First-principles data

Compound  Symmetry  Case  Method  Remark  Result
monoclinic Al₂GaInO₆ (100)  C2/c, No. 15  8.0 Å slab  r2SCAN+D3(BJ)-ATM  -  calculated band gap E_g 2.79 eV
tetragonal Zn₃Cd₂Se₅  I4̄m2, No. 119  -  DFT-PBEsol  doubtful: it relaxed to a cell whose proportions differ from the given one's by over 8%  calculated maximum bandgap in the neighbourhood of the Fermi energy 0.802 eV; calculated energy gap between occupied and unoccupied states 0.802 eV
A15 IrMo₃  -  Ce at the Mo position, 1 in every 24 substituted  DFT-r2SCAN  -  a 4.999 angstrom; average bond length at the dopant site (14 nearest neighbors) 2.979 angstrom; relative change in volume per atom 1.917 %
monoclinic TiZnSiO₅  Cc, No. 9  Cd at the Zn position, 1 in every 4 substituted  DFT-r2SCAN  -  substitution energy E_sub 0.54 eV